DFT-r2SCAN predicts that an Ir-on-Os substitution in B2Os2Th (Fddd) (dopant: Ir, 12.5%) has a N(E) within ~0.4 eV of EF of 0.343 states/eV per atom. DFT-PBEsol predicts that a C-on-N substitution (site 2 of 3) in ordered Hf0.2Zr0.8N (C2/m) (substituted fraction x = 1/15) has a substitution energy of 1.80 eV.